Calculated properties

crystal  symmetry  case  method  result  experimental value
WRe₂Co  Cmcm  dilute Cu impurity  r2SCAN meta-GGA  heat of solution of Cu 0.00 eV; heat of solution of Cu at saturation 0.00 eV; change of volume by one atom of Cu 0.8 Å³; excess of the heat at saturation over that from the element 0.00 eV  -
CsTaWN₄  P31m  -  r2SCAN+rVV10  theoretical band gap 1.62 eV  -
YAlSi2  P-3m1  (01-11) surface  r2SCAN meta-GGA  surface energy 0.86 J/m²  -
Co2HfGe  Pnma  -  r2SCAN meta-GGA  volume 14.1 Å³ per atom  -
magnesium aluminate  I4₁/amd  -  r2SCAN+U, scaled to measurement  energy of Mn²⁺'s emission from r2SCAN+U 2.24 eV  -
Mg₂Al₆B₂C₅  R-3c  -  r2SCAN meta-GGA  net magnetic moment 0.00 μB per atom  -
CsZnPH4Br4  P21/c  -  HSE06 hybrid DFT  theoretical band gap 5.16 eV  -
CdBe₃Te₄  P-43m  -  r2SCAN+rVV10  net magnetic moment 0.00 μB per atom  -
Hf₅TaPt₆In₄Sb₂  C2  -  r2SCAN meta-GGA  volume 21.2 Å³ per atom  -
HfTa₂VPbB₄  Immm  -  r2SCAN meta-GGA  theoretical band gap 0.00 eV  -
Ti₃Ru₆AlSi₂ (132)  Immm  -  r2SCAN meta-GGA  work function 4.58 eV  -
Zr₂VRe₃ (20-25)  R-3m  -  r2SCAN meta-GGA  work function 3.76 eV  -
Ni₂Pd₃  C2/c  -  r2SCAN meta-GGA  formation energy 0.03 eV per atom  -
Mn₂Co₂GeSi  P1  -  r2SCAN meta-GGA  net magnetic moment 1.43 μB per atom  -
In₁₅RhO₂₄  C2  -  HSE06 hybrid DFT  net magnetic moment 0.00 μB per atom  -
rutile-type osmium dioxide  -  ISPIN = 1  r2SCAN meta-GGA  formation energy -1.05 eV per atom  OsO2 (P42/mnm): formation enthalpy = -70.4 kcal/mol, or -1.02 eV/atom (298 K)